Calculated properties

We ran DD-PBE0 on HSE06 geometries on C on O's site next to Ga on Al's site in alpha-Al2O3 (R-3c) (charge 0, spin 1, about C1 symmetry, nucleus: Al with 5 O at 1.85 to 1.99 Å and 1 C at 1.94 Å, 1.94 Å from the atom with the most spin) and found that its aluminum-27 nuclear quadrupole coupling eQV_zz/h is -9.40 MHz and its spin-up minus spin-down electron count in the atom's Voronoi cell is 0.037 electrons.
When Zr_Al–Hf_Al in aluminum nitride (AlN) (charge -1, spin 1/2, about Cs symmetry, nucleus: Al with 4 N at 1.87 to 1.89 Å, 2.82 Å from the atom with the most spin, mean of 2 alike) is calculated with r2SCAN on HSE06 geometries, the aluminum-27 nuclear quadrupole coupling eQV_zz/h is -3.08 MHz and the spin-up minus spin-down electron count in the atom's Voronoi cell is 0.055 electrons.
We ran DD-PBE0 on HSE06 geometries on Ca_Ga–Al_Ga in gallium nitride (GaN) (charge +1, spin 1, about C1 symmetry, nucleus: Al with 4 N at 1.85 to 1.91 Å, part of the defect, 4.0 Å from the atom with the most spin) and found that its aluminum-27 nuclear quadrupole coupling eQV_zz/h is 3.23 MHz and its spin-up minus spin-down electron count in the atom's Voronoi cell is -0.001 electrons.